DFT results

## H transfer from H2O* to hfac* to form Hhfac* and OH* on the Rh(100) surface, Hhfac: hexafluoroacetylacetone (enol), hfac: hexafluoroacetylacetonate
optB88-vdW//rev-vdW-DF2 results
remark: the same calculation in rev-vdW-DF2 missed its lab check; a lower minimum lies just before the saddle
E_act vs. separately adsorbed reactants: 0.02 eV

## *Ir(CH2CHCH2) + *O → *Ir(CH2CHCH) + *OH on Ir(100)
rev-vdW-DF2 results
remark: this method missed its lab check
E_act vs. separately adsorbed reactants: 0.77 eV

## elementary step MoOCl4* + B* ⟶ MoOCl3* + BCl* on B-precovered Mo(321) at 16.2 B per nm², 1.11 nm² surface supercell
rev-vdW-DF2 results
remark: this method missed its lab check on clean surfaces' barriers; it may split as it lands; the surface itself rearranges; the search may have missed a lower arrangement of the layer
E_act vs. separately adsorbed reactants: 1.47 eV

## NH3_ads + F_ads → NH2_ads + HF_ads on mixed Mo/Si-terminated tetragonal MoSi2(110)
optB88-vdW//rev-vdW-DF2 results
remark: the same calculation in rev-vdW-DF2 missed its lab check
E_act vs. separately adsorbed reactants: 1.30 eV